Computed values

Within MACE-MPA-0 (machine-learned potential), rhombohedral AlSc3InN5 in R3m, rhombohedral is found to have an arithmetic mean of the Voigt and Reuss shear moduli of 118.9 GPa, a Hill Young's modulus EH of 297.8 GPa, a c11 of 391.7 GPa, a c12 of 139.3 GPa, a c13 of 91.69 GPa and a c33 of 377.5 GPa. rhombohedral MgAlInO4 in R3m, rhombohedral was studied in SevenNet-0 (machine-learned potential), where its arithmetic mean of the Voigt and Reuss shear moduli equals 58.14 GPa, its Hill Young's modulus EH equals 154.8 GPa, its c11 equals 229.2 GPa, its c12 equals 123.7 GPa, its c13 equals 107.0 GPa and its c33 equals 240.2 GPa.